Compound; Functional; Shortest bond from adsorbate C to surface Ru [Å]; Shortest bond from adsorbate O to surface Ru [Å]; Longest C-C bond length within the adsorbate [Å]; C-O bond length within the adsorbate [Å]
cyclo[C(CCH3)CHCH(O)CHCH] adsorbed on Ru(10-11); rev-vdW-DF2; 2.08; 2.09; 1.53; 1.45